Simulation summary

According to r2SCAN, Cl at the Σ3 (112)[1-10] symmetric tilt grain boundary in fcc Cu (substituting for Cu, 1.6 solute atoms per nm²) has a nearest-neighbor Cl-Cu distance (shortest) of 2.40 Å, a net atomic charge of the Cl solute from Bader analysis of -0.61 e and a change in grain boundary normal expansion with respect to the clean boundary of 0.22 Å.